Simulation summary

clean (100)-oriented MgO surface, surface Mg atom (bonded to 5 O, and to F of the adsorbate; 2.2 Å below the adsorbate-free surface's top heavy atom) beside reacted CF2 (split into CO (with O from the slab, on Mg) and 2 × F (on Mg)), adsorbed at a surface density of 0.71 × 10¹⁴ per cm²
functional: PBEsol ΔSCF on r2SCAN+rVV10 geometries
remark: its lab check passed, but had no case like this; its calibration, in a metal, may not carry over; other products may be lower
binding energy Eb of the magnesium 2p3/2 level with respect to the vacuum level of the surface without adsorbates (calibrated to one measured line): 53.31 eV